Mo_Al near the a-Al2O3/a-InGaZnO4 interface, a-Al2O3 side, 0.6 Å from interface 2, site with 4 O nearest neighbors
functional: HISS
remark: one site in one model; includes a wider rearrangement of the stack; not converged with the cell's size; an unsure charge correction; the same calculation in HSE06 missed its lab check
transition level above valence band of amorphous InGaZnO4 (+3/+2): 2.78 eV

Zn_Si near the a-SiO2/a-InGaZnO4 interface, a-SiO2 side, 2.3 Å from interface 1, site with 4 O nearest neighbors
functional: DFT-HSE06
remark: one site in one model; one charge is only metastable; this method missed its lab check
transition level above valence band of amorphous InGaZnO4 (-1/-2): 2.74 eV
transition level below conduction band of amorphous InGaZnO4 (-1/-2): -0.11 eV
transition level above valence band of amorphous SiO2 (-1/-2): 3.27 eV
transition level below conduction band of amorphous SiO2 (-1/-2): 4.20 eV

C on O's site near the interface of amorphous HfO2 on amorphous InGaZnO4, 1.0 Å into the amorphous InGaZnO4 from interface 2
functional: DFT-HSE06
remark: one site in one model; a metastable level; the glass itself may hold the carrier; includes a wider rearrangement of the stack; this method missed its lab check
transition level above valence band of amorphous InGaZnO4 (+5/+4): 2.17 eV